[HSE06 on r2SCAN geometries] amorphous InGaZnO4, Zn atom (neighbours O at 1.89, 1.89 and 2.12 Å; H at 1.65 Å; nearest metal Ga at 2.89 Å; 1.65 Å from the defect) at an O vacancy holding one H (charge 0; as H on metal; the missing O was bonded to 2 Ga and 1 Zn; nearest metals Ga at 1.7 Å, Ga at 1.8 Å, Zn at 2.0 Å, Zn at 3.8 Å and In at 3.8 Å) (remark: not checked against measurements; a learned potential made the glass; it may ionize in a larger cell; the isotropic part lacks core polarization; this form is never the stable one in HSE06): zinc-67 isotropic hyperfine constant = 37.8 MHz, ⁶⁷Zn hyperfine tensor eigenvalue closest to zero = 33.1 MHz, intermediate-magnitude principal value of the ⁶⁷Zn hyperfine tensor = 34.7 MHz, principal ⁶⁷Zn HFCC (largest in magnitude) = 45.6 MHz